Calculations on Pt₂Co₅Rh₃Ni₆ in C2, #5 with SevenNet-0 (machine-learned potential) yield a V/N of 12.3 Å^3/atom.
With HSE06+D3, we obtain for a sheet of arsenious oxide in P2₁, #4 (thickness 1 layer) a mean nearest-neighbour (NN) spacing of 1.781 Å, a thickness excluding van der Waals radii of 2.117 Å, a unit-cell edge length a of 4.624 Å and a unit-cell parameter b of 8.235 Å.
Calculations on Lu₈O₈H₇F in R3m, #160 with r2SCAN+rVV10 yield a V/N of 11.7 Å^3/atom.
With DFT-PBEsol, we obtain for Ge_Ta in ditantalum silicide in I4/mcm, #140 (sublattice concentration 1/16) a unit-cell edge length a of 6.156 Å, a unit cell dimension c of 4.997 Å, an average distance from the dopant site to its 15 nearest neighbors of 3.009 Å and a relative change in volume per atom of -0.243 %.
With DFT-r2SCAN, we obtain for Ni₄Au₂Sn₇(100) in C2/m, #12 (6.6 Å slab) a calculated band gap Eg of 0.00 eV.
With HSE03, we obtain for AgAu₃In₈ in P422, #89 a mixing enthalpy with respect to I4/mcm AgIn₂ and I4/mcm AuIn₂ of -4.443 meV/atom.
With PBEsol+DMFT, we obtain for RhCoNi₄Al₆ in Pmm2, #25 a largest long-lived d-shell local moment in the paramagnetic state of 0.333 μ_B and a largest instantaneous d-shell magnetic moment of 1.339 μ_B.
With PBEsol+DMFT, we obtain for MgY2MnB in P4/mmm a largest long-lived d-shell local moment in the paramagnetic state of 2.746 μ_B and a largest instantaneous d-shell magnetic moment of 3.107 μ_B.
With PET-MAD-S 1.6 (machine-learned potential), we obtain for RaN₂ in C2/c, #15 an enthalpy of formation of -0.48 eV per atom.
Calculations on neutral V_Ru in K₂NbRuO₆ in Fm-3m, #225 (40 atoms/cell) with DFT-r2SCAN yield an average outward displacement of the defect's nearest neighbors of 0.142 Å and a max. displacement of host atoms of 0.148 Å.
Calculations on Y₂LuSc₃Pd₆ in Immm, #71 with DFT-HSE06 yield an enthalpy of formation of -1.02 eV per atom.
Calculations on the (100) surface of Pd5Au7 in C2/m (12.8 Å film) with EAM (force field) yield an E_surf of 1.28 J/m2.
With DFT-PBEsol, we obtain for neutral Bᵢ in PtCo₇Si₃Ge in Pm, #6 (24 atoms/cell) a DOS within ~0.4 eV of EF of 0.792 states/eV per atom, a spin polarization ratio near the Fermi energy of -13.91 %, a total spin moment per cell of 4.327 μ_B and a largest local spin magnetic moment μ_spin of 0.566 μ_B.
With optB86b-vdW, we obtain for Al_Si in CeMo₂CSi₂ in P4/mmm, #123 (sublattice concentration 1/8) (remark: doubtful: it includes the strain energy of another functional's geometry) a substitution energy E_sub of 0.61 eV.
Calculations on Ge_V in scheelite-type lutetium vanadate in I4₁/a, #88 (sublattice concentration 1/4) with DFT-PBEsol yield a total spin moment per cell of 1 μ_B and a largest local spin magnetic moment μ_spin of 0.110 μ_B.
With r2SCAN+rVV10, we obtain for La₃CoGaS₇ in P6₃, #173 a calculated largest eigenvalue gap in the neighborhood of the Fermi level of 0.435 eV and a calculated HOMO-LUMO gap of 0.435 eV.
With DFT-r2SCAN, we obtain for Na₂Li₂IrO₄(001) in C2/m, #12 (12.0 Å slab) an E_surf of 0.46 J/m2.
Calculations on Sb_Zr in ZrTiSe₄ in P2/m, #10 (sublattice concentration 1/4) with r2SCAN+rVV10 yield a DOS within ~0.4 eV of EF of 0.245 states/eV per atom.
Calculations on YAuBi₂(101) in P4/nmm, #129 (8.3 Å slab) with optB86b-vdW yield a vacuum work function of 4.29 eV.
With PBEsol+D3, we obtain for RbHgSbSe₃(001) in P2₁/c, #14 (8.4 Å slab) an electron affinity (EA) of 2.55 eV.
With DFT (LDA), we obtain for Cu_Mg in chalcopyrite magnesium germanium diarsenide (sublattice concentration 1/8) (remark: doubtful: it includes the strain energy of another functional's geometry) a substitution energy E_sub of 1.65 eV.
With PET-MAD-S 1.6 (machine-learned potential), we obtain for Be2SnSiSb3As in P1 a bulk modulus B0 of 59 GPa.
Calculations on a neutral vanadium-on-Sb antisite defect in Ti₆VSb₂ in P-62m, #189 (27-atom supercell, elemental reference states) with DFT-r2SCAN yield a formation energy of 2.63 eV.
With DFT-r2SCAN, we obtain for TaNbC₂(11-20) in R3m, #160 (4.6 Å slab) a DOS within ~0.2 eV of EF of 0.473 states/eV per atom.